Simulation summary

B3PW91 predicts that a phosphorus-for-arsenic substitution (P_As) in tetragonal Ca4AsS2Cl (I4/mmm, No. 139) (1 in 4) has a calculated widest gap near the Fermi level of 2.648 eV and a calculated gap between filled and empty levels of 2.648 eV.